Simulation summary

[LDA] (11-20) BiNaRbTl surface [R3m, no. 160], film thickness 10.6 Å (remark: doubtful: it includes the strain energy of another functional's geometry): surface energy γ = 0.36 J/m²
[r²SCAN+D3(BJ)] SrCu2Se2 [P-3m1], (11-20) surface, 6.2 Å film: computed direct gap Eg,dir = 1.361 eV
[vdW-DF2] LaZn3Si [I4mm] (remark: doubtful: it includes the strain energy of another functional's geometry): formation energy from the elements = -0.34 eV atom⁻¹
[PBEsol+DMFT] MnNi4Pt2 [P-1, no. 2]: computed energy gap = 0.00 eV
[HSE06] (11-20) LaLi2NaP2 surface [P-3m1, no. 164], film thickness 4.3 Å: surface energy γ = 0.72 J/m²
[rVV10] Mo2S6Se4W3 [Cm, no. 8], isolated sheet, thickness 1 layer: conduction-band effective mass = 0.44 m_0
[r²SCAN+D3(BJ)] Ga5InS6 [P3m1, no. 156], Zn_In, 1 out of 4: ΔE_sub = 0.87 eV
[PBEsol] P4W [C2/c, no. 15]: frequency of the lowest Γ-point optical mode (negative values denote imaginary frequencies) = 122.4 1/cm
[r2SCAN] AlBiGeSr2 [P21/m, no. 11]: formation energy from the elements = -0.68 eV atom⁻¹
[PBEsol] lithium magnesium nitride [F-43m, no. 216], Pb_Li, 1 out of 16 (remark: doubtful: the moment doesn't fit the electron count, so bands are partly filled on this k-mesh): total spin moment ms of the cell = 0.778 μ_B, largest single-site spin moment (m_max) = 0.038 μ_B
[WC] (001) ordered Na0.8Li0.2I surface [Immm, no. 71], film thickness 11.2 Å (remark: doubtful: it includes the strain energy of another functional's geometry): surface energy γ = 0.25 J/m²
[SevenNet-l3i5 (machine-learned potential)] strontium pyroantimonate [Cmc21, no. 36]: bulk modulus B0 = 106 GPa